| Crystal | Symmetry | System | measured | Method | Remark | Result |
|---|---|---|---|---|---|---|
| BaCu2Si | No. 166 | V_{Si}^×, 32-site supercell | - | r2SCAN+SOC | - | near-Fermi-level density of states (DOS, window half-width ≈ 0.4 eV) 0.450 states/eV per atom |
| GdPt2Si2 | P4/nmm | (100) surface, 6.3 Å film | - | DFT-HSE06 | - | workfunction 4.34 eV |
| ordered Mg0.2Zn0.8S0.8Te0.2 | No. 160 | (11-20) surface, thickness t = 7.9 Å | - | r2SCAN+rVV10+SOC | - | computed lowest direct bandgap 2.393 eV |
| CuPd2Zr | No. 139 | - | - | DFT-HSE06 | doubtful: it includes the strain energy of another functional's geometry | ΔE_f -0.74 eV atom⁻¹ |
| L12 NbRu3 | Pm-3m | Ir substituting for Ru, 1 in 24 | - | OFR2 | - | near-Fermi-level density of states (DOS, window half-width ≈ 0.4 eV) 1.082 states/eV per atom |
| PbMn2Br6 | - | Te substituting for Br (next to 3 Mn) in a sheet, 1 in 18 | - | DFT-r2SCAN | - | E_vac − E_CBM 5.77 eV |
| Mo2Nb3Ta3W4 | No. 139 | - | - | MACE-MPA-0 (machine-learned potential) | - | transverse wave speed c_T in a polycrystalline solid 2.445 km s⁻¹; θ_D from the mean sound velocity 318.6 K |
| Co2Ni2Ru | No. 12 | (100) surface, thickness t = 3.6 Å | - | optPBE-vdW | - | workfunction 5.06 eV |
| BeTe | No. 216 | - | band gap = 2.8 eV (indirect) | PBEsol0 | - | computed maximum bandgap in the neighbourhood of the Fermi energy 3.370 eV; computed energy gap between occupied and unoccupied states 3.370 eV |
| CuSr2 | - | (110) thin film, with a thickness of about 8 Å | - | DFT (LDA) | - | workfunction 2.75 eV |
| AsCrTe | No. 198 | - | - | PBEsol+DMFT | - | maximum dynamically screened moment of a d shell in the paramagnetic state 3.368 μ_B; largest unscreened (instantaneous) d-shell local moment 3.577 μ_B |
| Ni5O8 | C2/m | - | - | DFT-HSE06 | not the ground state; doubtful: it includes the strain energy of another functional's geometry | ΔE_f -0.93 eV atom⁻¹ |